crystal & space group & theory & result \\
\hline
Ir4Cu2B3 & Amm2 & r²SCAN & crystallographic density Dx 15.23 g cm⁻³; E_hull (compound itself excluded from the hull) 1 meV atom⁻¹; atomisation energy per atom 6.30 eV atom⁻¹; DOS at EF 0.28 per eV per atom \\
ordered Cs0.5K0.5ClO4 & R-3m & r²SCAN & crystallographic density Dx 2.99 g cm⁻³; E_hull (compound itself excluded from the hull) 21 meV atom⁻¹; atomisation energy per atom 2.98 eV atom⁻¹ \\
CrB-type YGe & Cmcm & r²SCAN & crystallographic density Dx 5.90 g cm⁻³; E_hull (compound itself excluded from the hull) -37 meV atom⁻¹; atomisation energy per atom 4.98 eV atom⁻¹; DOS at EF 0.44 per eV per atom \\
ZrSnSe4 & Imm2 & r²SCAN & crystallographic density Dx 5.24 g cm⁻³; E_hull (compound itself excluded from the hull) 56 meV atom⁻¹; atomisation energy per atom 4.12 eV atom⁻¹ \\